Calculated properties

Y3Au2Al7 (space group Cmmm) | r²SCAN | shear modulus: 58.9 GPa | elastic modulus (E): 145 GPa | Poisson's ratio: 0.23 | mass per unit volume: 5.83 g cm⁻³ | bulk modulus B: 90.5 GPa | universal anisotropic index: 0.04
Sr3GeSe4 (space group Pmn21) | r²SCAN+rVV10 | shear modulus: 22.1 GPa | elastic modulus (E): 56.3 GPa | Poisson's ratio: 0.27 | mass per unit volume: 4.60 g cm⁻³ | bulk modulus B: 41.6 GPa | universal anisotropic index: 2.0
HfCr2Pt9 (space group P4/mmm) | r²SCAN | shear modulus: 93.8 GPa | elastic modulus (E): 249 GPa | Poisson's ratio: 0.33 | mass per unit volume: 18.5 g cm⁻³ | bulk modulus B: 239 GPa | universal anisotropic index: 0.20
Ca5Rh2Sn (space group I4/mcm, #140) | r²SCAN | shear modulus: 21.4 GPa | elastic modulus (E): 54.6 GPa | Poisson's ratio: 0.28 | mass per unit volume: 4.01 g cm⁻³ | bulk modulus B: 40.4 GPa | universal anisotropic index: 0.62
Ca4Ag3In (space group R-3m, #166) | r²SCAN | shear modulus: 21.9 GPa | elastic modulus (E): 55.6 GPa | Poisson's ratio: 0.27 | mass per unit volume: 4.81 g cm⁻³ | bulk modulus B: 40.4 GPa | universal anisotropic index: 0.34
Mn3NiRh12 (space group P4/mmm, #123) | r²SCAN | shear modulus: 118 GPa | elastic modulus (E): 302 GPa | Poisson's ratio: 0.28 | mass per unit volume: 11.2 g cm⁻³ | bulk modulus B: 226 GPa | universal anisotropic index: 0.57
Cu2AuGeS4 (space group I-42m, #121) | r²SCAN | shear modulus: 25.6 GPa | elastic modulus (E): 69.6 GPa | Poisson's ratio: 0.36 | mass per unit volume: 5.69 g cm⁻³ | bulk modulus B: 83.2 GPa | universal anisotropic index: 1.2
SrAu3Al3 (space group Pmmn, #59) | r²SCAN | shear modulus: 34.6 GPa | elastic modulus (E): 92.5 GPa | Poisson's ratio: 0.34 | mass per unit volume: 9.15 g cm⁻³ | bulk modulus B: 92.4 GPa | universal anisotropic index: 0.88